Hg3SO4 in P2_1/m, #11 was studied in r2SCAN+rVV10, where its V/N equals 18.5 Å³/atom.